crystal & space group & case & functional & result \\
\hline
4H-SiC & - & Ag$_{\mathrm{Si}}$, 4H polytype, charge -2, spin 1/2, on the hexagonal site of Si, about C1 symmetry, nucleus: Ag with 4 C at 2.14 to 2.16 Å, part of the defect, 2.15 Å from the atom with the most spin & r²SCAN on HSE06 geometries & net unpaired spin inside the atomic Voronoi polyhedron 0.192 electrons \\
monoclinic HfO2 & P21/c & Sr on Hf's site next to W on Hf's site, charge -2, spin 1, about C1 symmetry, nucleus: Hf with 7 O at 2.04 to 2.24 Å, 3.39 Å from the atom with the most spin & DFT-HSE06 & net unpaired spin inside the atomic Voronoi polyhedron 0.006 electrons; atomic d spin population ρ$_d$ (PAW sphere) 0.005 electrons \\